Simulation summary

Ni3ZnO7 (R-3), under biaxial strain of -1% in the (0001) plane
functional: DFT (r2SCAN)
remark: doubtful
hole mass (harmonic mean over directions): 6.097 m_e